First-principles data

According to RPBE ΔSCF on r²SCAN+rVV10 geometries, a surface Co atom (bonded to 7 Si, and to Zr of the adsorbate; 0.6 Å below the adsorbate-free surface's top heavy atom; one of 3 alike) beside intact adsorbed Zr(NMe2)4 on (111)-oriented CoSi$_{2}$ with a bare surface ending in the atomic planes Si, Co, Si (coverage 0.91 per nm²) (remark: its lab check passed, but had no case like this; its calibration, in a metal, may not carry over) has a core-level Co 2p3/2 binding energy (from the Fermi level, calibrated to one measured line) of 778.45 eV.
At the PBEsol ΔSCF on r²SCAN+rVV10 geometries level, a surface Co atom (bonded to 9 Co, and to C and Mo of the adsorbate; level with the adsorbate-free surface's top heavy atom) beside intact adsorbed Mo(CO)6 on clean (0001) surface of cobalt (coverage 1.19 per nm²) (remark: its lab check passed, but had no case like this; its calibration, in a metal, may not carry over; at best metastable, as a reacted form is lower; about the mean of a spin-split line) shows a core-level Co 2p3/2 binding energy (from the Fermi level, calibrated to one measured line) of 778.35 eV.